Computed values

- La9Ga4(110) slab (I4/m, no. 87), film 8.6 angstroms in thickness: r²SCAN vacuum work function 2.95 eV
- Sr4IrPd(001) slab (C2/c, no. 15), film 9.6 angstroms in thickness: r2SCAN+SOC vacuum work function 2.53 eV
- ScPd4Au(100) slab (Cmmm, no. 65), film 4.0 angstroms in thickness: PBEsol (remark: doubtful) vacuum work function 4.75 eV
- MnFe2Ni2(0001) slab (R-3m, no. 166), film 12.0 angstroms in thickness: HSE06 (remark: doubtful: the cells may be in different spin or electronic states, so their differences needn't come from the stated change) vacuum work function 4.54 eV
- ScPtCu(100) slab (I4mm, no. 107), film 6.7 angstroms in thickness: WC vacuum work function 3.26 eV
- SrPdIn4(100) slab (P21/m, no. 11), film 8.8 angstroms in thickness: r²SCAN vacuum work function 3.35 eV
- TaPd6Cu5 (Cmmm), (010) surface, 5.9 Å film: r2SCAN+SOC vacuum work function 4.58 eV
- MgTi2C (R3m), (11-20) surface, 4.6 Å film: HSE06 vacuum work function 3.27 eV
- Pt2NiAl4 (R-3m), (10-10) surface, 6.0 Å film: HSE06 vacuum work function 4.21 eV
- LaZnSi (P-6m2), (11-20) surface, 4.2 Å film: HSE06 vacuum work function 3.25 eV
- Hf3Ru2Ni(110) slab (P4/mmm, no. 123), film 4.5 angstroms in thickness: HSE06 vacuum work function 3.98 eV
- TaBSe (R-3m), sheet, 1 layer: LDA (remark: doubtful) vacuum work function 4.99 eV
- Hf3PTe3 (P21/m), (010) surface, 7.6 Å film: r2SCAN+SOC vacuum work function 4.08 eV
- CaZr4Zn5(110) slab (P4/mmm, no. 123), film 9.5 angstroms in thickness: HSE06 vacuum work function 3.86 eV
- Ta3Mo (P21/m), (001) surface, 11.0 Å film: PBEsol vacuum work function 4.03 eV
- CaNiGe(100) slab (P4/nmm, no. 129), film 6.2 angstroms in thickness: PBEsol vacuum work function 3.22 eV
- Au9Sn (C2/m), (100) surface, 14.0 Å film: r²SCAN vacuum work function 4.99 eV
- Ca4PtAu (C2/c), (001) surface, 10.9 Å film: vdW-DF3-opt2 vacuum work function 3.13 eV
- FePd5Cu6(001) slab (Immm, no. 71), film 17.2 angstroms in thickness: WC vacuum work function 4.81 eV
- ZrNb2C2(100) slab (Immm, no. 71), film 4.8 angstroms in thickness: r2SCAN+SOC vacuum work function 3.43 eV
- LaNiCuSi2(100) slab (P4/nmm, no. 129), film 6.1 angstroms in thickness: r²SCAN vacuum work function 3.80 eV
- Co5Ni2, (001) thin film, roughly 11 Å in thickness, a {210} face of the cubic parent, outermost cobalt substituted with iron: r²SCAN vacuum work function 4.00 eV
- CeAu4Zn2 (I4/mmm), (100) surface, 6.9 Å film: rVV10 vacuum work function 4.70 eV
- CaTi2Ir2(100) slab (I4/mmm, no. 139), film 6.3 angstroms in thickness: TASK vacuum work function 3.11 eV
- MgScIr2Ga2(11-20) slab (P-3m1, no. 164), film 8.7 angstroms in thickness: HSE12 vacuum work function 4.38 eV
- Au3Sn2Bi(010) slab (P21/m, no. 11), film 8.4 angstroms in thickness: PBEsol vacuum work function 4.22 eV
- Sr2CaIr(010) slab (Pnma, no. 62), film 4.8 angstroms in thickness: optB88-vdW vacuum work function 2.54 eV
- NbW3(110) slab (Fm-3m, no. 225), film 6.7 angstroms in thickness: r²SCAN vacuum work function 4.79 eV
- ScZr2Au6(100) slab (C2/m, no. 12), film 6.5 angstroms in thickness: HSE12s vacuum work function 3.59 eV
- AgZn2Ga(110) slab (P4/mmm, no. 123), film 9.6 angstroms in thickness: HSE06 (remark: doubtful) vacuum work function 4.20 eV
- Hf2CSn(11-20) slab (R3m, no. 160), film 4.9 angstroms in thickness: LDA vacuum work function 3.71 eV
- Pt5Cu(100) slab (C2/m, no. 12), film 11.6 angstroms in thickness: r²SCAN vacuum work function 5.78 eV